Compound; Space group; Case; Functional; Remark; Result
BeAl2SiO6; P-1; -; r2SCAN; -; cell volume per atom 8.6 A^3/atom
Mo6Ni3GaN2; C2; -; r2SCAN; -; "shear elastic modulus 135 GPa; Young modulus 348 GPa"
AlBeZn3AsS4; P21; -; r2SCAN; -; formation energy -0.93 eV atom⁻¹
Mg5Tc2N8; Pm; compare: mixture; RPBE against the same mixture relaxed again; -; energy above the competing-phase mixture (RPBE) 20 meV/atom
Na2CdO2; I4/mmm; -; r2SCAN; -; incompressibility 50 GPa
(21-34) BiKTe2 surface; R-3m; -; r2SCAN+rVV10; -; E_surf 0.38 J/m²
NiSrLi2K2As2S2; Pmma; -; r2SCAN; -; cell volume per atom 22.3 A^3/atom
MgHf3O; Pm-3m; -; r2SCAN+rVV10; -; calculated band-gap energy 0.00 eV
BiAc3S3; P213; -; r2SCAN+rVV10; -; magnetic moment 0.00 μB per atom
(20-1) Ti6BN3 surface; P21/m; -; r2SCAN; -; E_surf 2.00 J/m²
ZrCuCsSe2S; Cmcm; -; r2SCAN; -; calculated Eg^dir 0.66 eV
(0001) TaHf2Se6 surface; P-31m; -; r2SCAN+rVV10; -; E_vac − EF 5.02 eV
BaZnPO4F; P21/c; -; r2SCAN; -; magnetic moment 0.00 μB per atom
ThY2RbSb2Te2; R-3m; -; r2SCAN+rVV10; -; magnetic moment 0.00 μB per atom
NbSnBaRbO6; F-43m; -; r2SCAN; -; "theoretical density 6.45 g/cc; cohesion energy 5.54 eV atom⁻¹"
Al4Rh6CsAs2; P4/mmm; -; r2SCAN; -; incompressibility 79 GPa
LuK3F6; Ia-3; -; r2SCAN; -; "shear elastic modulus 13 GPa; Young modulus 34 GPa"
nickel gallium sulfide (NiGa2S4); P-3m1; -; r2SCAN+rVV10; -; formation energy -0.75 eV atom⁻¹
HgBi2O4; C2/m; -; r2SCAN+D4; -; magnetic moment 0.00 μB per atom
Ir3CeB; Cm; -; r2SCAN; the magnetic order is undecided; magnetic moment 0.07 μB per atom
AuAlTe2; I-42d; -; r2SCAN+rVV10; -; calculated band-gap energy 0.77 eV
ErPt; Pnma; -; r2SCAN; -; "theoretical density 14.20 g/cc; decomposition energy (negative if stable) -92 meV/atom; total density of states (TDOS) at EF 0.52 per eV per atom"
CdSe2; Pbca; -; r2SCAN+rVV10; -; calculated Eg^dir 0.97 eV
Nb4Al2C3; P63/mmc; -; r2SCAN; -; formation energy -0.55 eV atom⁻¹
(01-11) In2Ag3Mn surface; P-3m1; -; r2SCAN; -; E_vac − EF 4.23 eV
AlZnNi2; Fm-3m; -; r2SCAN; -; incompressibility 174 GPa
(001) Al5Ni29P5 surface; P4mm; -; r2SCAN; -; E_surf 1.59 J/m²
La3O7N; P-1; -; r2SCAN; -; magnetic moment 0.00 μB per atom
Zn3Zr; Pm-3m; H_i; r2SCAN; -; "interstitial hydrogen binding energy 0.28 eV; volume change on inserting one H atom 2.5 Å^3; change in total magnetic moment of the cell on adding one H atom 0.00 μB"
Ga2Ir5Ca2; R-3m; -; r2SCAN; -; calculated band-gap energy 0.00 eV
(011) BeSr2Sb2 surface; Pmmn; -; r2SCAN+rVV10; -; E_surf 0.58 J/m²
Ti49Ga2O25; P3m1; -; r2SCAN; -; "theoretical density 5.15 g/cc; decomposition energy (negative if stable) 46 meV/atom; cohesion energy 5.96 eV atom⁻¹; total density of states (TDOS) at EF 0.31 per eV per atom"